rev-vdW-DF2 gives PH2* → PH* + H* on Ru(0001) (remark: this method missed its lab check; the saddle is mainly another motion than the bond's breaking) a barrier height from the adsorbed reactant to the transition state of 0.23 eV.
rev-vdW-DF2 predicts that the reaction CHNH* → HCN* + H* on Mo(321) (remark: this method missed its lab check) has a barrier height from the adsorbed reactant to the transition state of 1.13 eV.